DFT results

hybrid DFT (HSE06) predicts that the F<sub>i</sub>-C<sub>O</sub> complex in monoclinic HfO<sub>2</sub> in No. 14 (charge 0, spin 1/2, on the O site with 3 Hf at a mean 2.08 Å, about C1 symmetry, nucleus: O with 1 C at 1.44 Å and 3 Hf at 2.11 to 2.21 Å, 1.44 Å from the atom with the most spin) (remark: a lower, rearranged state exists) has a ¹⁷O principal hyperfine coupling constant (smallest in magnitude) of 1.92 MHz, a ¹⁷O principal hyperfine coupling constant (middle by magnitude) of 3.22 MHz, a principal component of A(¹⁷O) with the largest absolute value of -51.3 MHz and a core spin-polarisation contribution to A<sub>iso</sub>(¹⁷O) of 14.1 MHz.